First-principles data

Al$_{2}$Ag$_{2}$Co (space group R3m), AFM, alternating (0001) planes; PBEsol; volume: 14.7 Å³/atom
Mg$_{2}$Sn$_{3}$SeTe$_{4}$ (space group R3m); PBEsol; calculated band gap: 0.00 eV
NbSr$_{4}$Sb$_{3}$O$_{14}$ (space group Cm), -1% equibiaxial strain in (001); SevenNet-l3i5 (machine-learned potential); energy relative to the unstrained cell: 2.303 meV/atom; mean in-plane stress, positive in tension: -2.569 GPa
CuCo2CrO4 (space group C2/m), +2.4% biaxial strain in the (001) plane; r2SCAN (remark: doubtful: the run may have ended in a false, metastable or unconverged electronic or spin state); magnetic moment: 1.01 μB/atom